compound; case; theory; shortest bond from adsorbate F to surface Ti [Å]
atomic F adsorbed on bare TiN(100); coverage 0.86 per nm²; vdW-DF2; 1.85